hexagonal GaN, Sn on the Ga site next to a missing Ga atom (Sn_Ga–v_Ga), charge -1, spin 1/2, about C1 symmetry, nucleus: Ga with 4 N at 1.92 to 1.95 Å, 1.93 Å from the atom with the most spin; r2SCAN on HSE06 geometries (remark: the isotropic part lacks core polarization; in a test radical the isotropic part was over 25% off the all-electron value); Fermi contact term for ⁶⁹Ga: -99.2 MHz; b(⁶⁹Ga) (axial hf term, A∥ = a + 2b): 3.01 MHz